{"formula": "OH-terminated amorphous InGaZnO4 (6.9 OH nm⁻²)", "case": "Sn atom (in C3H10NOSn; bonded to O, C and N, and to 2 O of the surface) of the adsorbed product of the step O-SnMe(NMe2)2* + H2O → O-SnMe(NMe2)(OH)* + HNMe2 (earlier: SnMe(NMe2)3 binds at O-H and loses NMe2 as HNMe2), coverage 0.86 per nm²", "xc": "r2SCAN+rVV10", "remark": "one small patch, and a learned potential made the glass; the surface is metastable, as it has a lower form; the product may have lower forms", "bond length Sn-O [Å]": 2.09, "bond length Sn-C [Å]": 2.13, "bond length Sn-N [Å]": 2.19, "bond length Sn-O (to the surface) [Å]": 2.06, "height above the adsorbate-free surface's top heavy atom [Å]": 0.6}
{"formula": "C in place of Si at the coincidence-lattice heterointerface of C54 TiSi2(001) and body-centred cubic Ta(110)", "case": "one solute atom per 1.18 nm², matched at 6:15 surface cells, rotated by 10.7°, Ta strained by 1.6% and 0.2%, with a the shortest axis and c the longest", "xc": "RPBE", "remark": "the same calculation in r2SCAN missed its lab check; an idealized interface, with no sites tried inside the Ta; a lower, rearranged form isn't counted; the conductor would break within itself first", "Rice-Wang change in the work of separation per solute atom (negative if embrittling) (solute on the TiSi2 fracture surface) [eV]": -0.71}
{"formula": "gas-phase dissociative ionization e⁻ + ScH(NMe2)2 → Sc(NMe2)2 + H⁺ + 2 e⁻", "xc": "ωB97M-V//ωB97X-D3(BJ)", "remark": "not checked against measurements", "thermochemical threshold energy at 0 K [eV]": 16.74}
{"formula": "amorphous Al2O3 on amorphous InGaZnO4", "case": "O atom (bonded to 2 Ga at 1.88 to 1.89 Å and 1 Zn at 1.94 Å; 3.2 Å from the defect's centre; 1.1 Å into the amorphous InGaZnO4 from the interface) at an O vacancy with added S (charge 0; 0.3 Å into the amorphous Al2O3 from the interface) in a stack", "xc": "PBEsol ΔSCF on HSE06 geometries", "remark": "atoms' shifts narrowly missed their lab check; one small model of the interface; includes a wider rearrangement of the stack", "core-level O 1s binding-energy shift (relative to the same atom without the defect) [eV]": -0.17, "initial-state part of the O 1s shift (relative to the same atom without the defect) [eV]": -0.34, "final-state (screening) part of the O 1s shift (relative to the same atom without the defect) [eV]": 0.17}